First-principles data

trigonal BaCuO6I (P312, trigonal), S substituting for O, 16.7% S; PBEsol; net spin moment of the cell 2 μB; largest spin moment on one atom 0.806 μB
H3GaNF3 (C2), P substituting for N, 1 in 6; CAM-B3LYP; theoretical widest gap near the Fermi level 9.236 eV; theoretical gap between filled and empty levels 9.236 eV
CoNiCu2 (P3m1); HSE06 (remark: doubtful); formation energy 0.02 eV/atom
CeCu2Si2, (100) film, about 8 Å thick, with Y for the outermost Ce; HSE12s; theoretical band gap 0.00 eV
In3GaSe2S2 (P3m1), Zn substituting for In (site 4 of 6), 1 in 18; r²SCAN+D3(BJ)-ATM (remark: doubtful: the moment doesn't fit the electron count, so bands are partly filled on this k-mesh); theoretical widest gap near the Fermi level 0.628 eV; theoretical gap between filled and empty levels 0.000 eV
tetragonal Sr3Au2Sn (P4/mmm, tetragonal), (101) surface plane, 14.4 Å film; HSE06 (remark: doubtful: it includes the strain energy of another functional's geometry); surface energy 0.73 J/m2
ScIr3B2 (P6/mmm); r2SCAN (remark: doubtful: the cell's symmetry or starting geometry may have kept it from a lower structure); lattice constant a 5.420 Å; lattice constant c 3.036 Å
tetragonal YSc6Se8 (I4/mmm, tetragonal), S substituting for Se (6-fold site), 1 in 16; r2SCAN; density of states within about 0.4 eV of the Fermi level 0.434 states/eV per atom
monoclinic Ca3Pd7Ag2 (C2/m, monoclinic), neutral Ag monovacancy, 36-atom cell; r2SCAN; mean outward shift of the defect site's first shell of neighbours -0.098 Å; largest shift of a host atom 0.459 Å
orthorhombic CdSnSCl2 (Cmcm, orthorhombic), atomically thin sheet, 2 layers; LDA; ionization potential 5.88 eV
BeZn4S3Te2 (R3m), (11-20) surface, 5.9 Å film; r2SCAN; theoretical smallest direct gap 2.119 eV
orthorhombic Mg3SSe2 (Immm, orthorhombic), (100) surface plane, 3.8 Å film; PET-OMat-S (machine-learned potential); surface energy 0.49 J/m2
MgAs3P (Pc); PET-OMat-S (machine-learned potential); transverse speed of sound in a polycrystal 2.599 km/s; elastic Debye temperature 302.0 K
YRhCd4 (F-43m); LDA; volume 18.9 Å³/atom
orthorhombic Ba4PdAg3 (Pmm2, orthorhombic), Au substituting for Pd, 1 in 4; r2SCAN; substitution energy -0.43 eV
Rb2PuO2Cl4 (C2/m); HSE06 (remark: doubtful); theoretical widest gap near the Fermi level 2.829 eV
cubic MgPtPdGe (F-43m, cubic), (110) surface plane, 6.6 Å film; HSE06; work function 4.40 eV
hexagonal Zr6GaBi2 (P-62m, hexagonal); LDA; density of states within about 0.4 eV of the Fermi level 0.530 states/eV per atom
Pd2AgS3 (P-3m1), neutral S vacancy, 36-atom cell; r²SCAN+rVV10; theoretical widest gap near the Fermi level 0.370 eV; theoretical gap between filled and empty levels 0.370 eV
hexagonal HfAgZn (P-62m, hexagonal); r²SCAN-L; density of states within about 0.4 eV of the Fermi level 0.589 states/eV per atom
trigonal SrLaPd2As2 (P-3m1, trigonal), (11-20) surface plane, 8.6 Å film; HSE06; theoretical band gap 0.00 eV
orthorhombic TiMoAl2 (Imm2, orthorhombic), (100) surface plane, 12.2 Å film; HSE06; work function 4.02 eV
Mn2Fe3Pt2Ni3 (P4mm), (110) surface, 7.3 Å film; HSE06 (remark: not the ground state); theoretical band gap 0.00 eV
rhombohedral Ga5N3P2 (R3m, rhombohedral), neutral P antisite on the Ga site (site 3 of 5), 30-atom cell, from the pure elements; LDA (remark: doubtful: it includes the strain energy of another functional's geometry); formation energy 1.34 eV